Simulation summary

protonolysis reaction Ti(OH)2F2(g) + H2O(g) → Ti(OH)3F(g) + HF(g) by r²SCAN-D4//ωB97X-D3(BJ) (remark: the same calculation in ωB97M-V missed its lab check on activation energies; the saddle lies below the separated products) => activation enthalpy at 298 K (from separated reactants, singlet path) 17.8 kJ/mol
the gas-phase protolysis AlH(CH3CH(CH3)O)(CH3) + H2 → AlH2(CH3CH(CH3)O) + CH4 by CCSD(T)//ωB97X-D3(BJ) (remark: the same calculation in ωB97M-V missed its lab check on activation energies) => activation enthalpy at 298 K (from separated reactants, singlet path) 139.0 kJ/mol
gas-phase abstraction Rh(EtCp)(cod) + H → Rh(cyclo[C(CHCH3)CHCHCHCH])(cod) + H2, cod: 1,5-cyclooctadiene by PW6B95-D3(BJ)//ωB97X-D3(BJ) (remark: the same calculation in ωB97M-V missed its lab check on activation energies) => activation enthalpy at 298 K (from separated reactants, doublet path) 5.0 kJ/mol
vapor-phase ligand metathesis of ScBr3 with SiCl(CH3)3 giving ScBr2Cl and SiBr(CH3)3 by PW6B95-D3(BJ)//ωB97X-D3(BJ) (remark: not checked against measurements; the saddle lies below the separated products) => activation enthalpy at 298 K (from separated reactants, singlet path) -10.0 kJ/mol